YAlTe in P-3m1, trigonal / r2SCAN+rVV10 / ρ$_{calc}$ 4.56 g/cm³ / cohesive energy E$_{c}$ 4.38 eV/atom / DOS at E$_{F}$ 0.279 per eV per atom
α-PdCl$_{2}$ in Pnnm, orthorhombic / r2SCAN+rVV10 / ρ$_{calc}$ 4.37 g/cm³ / decomposition energy ΔE$_{d}$ (compound minus competing phases) 36 meV atom⁻¹ / cohesive energy E$_{c}$ 3.03 eV/atom; vs experiment: density = 4 g/cm³ (orthorhombic, 291 K); PdCl2 (phase not stated): cohesive energy = 2.83 eV per atom (heats of formation)
TeCl2F2 in P-421m / r2SCAN+D4 / ρ$_{calc}$ 3.45 g/cm³ / decomposition energy ΔE$_{d}$ (compound minus competing phases) 34 meV atom⁻¹
Na3PO4 in Cmcm / r2SCAN+rVV10 / ρ$_{calc}$ 2.47 g/cm³ / cohesive energy E$_{c}$ 4.66 eV/atom; vs experiment: Na3PO4 (P-421c): cohesive energy = 3550.7 kJ/mol, or 4.6 eV per atom (enthalpy of atomisation at 298 K)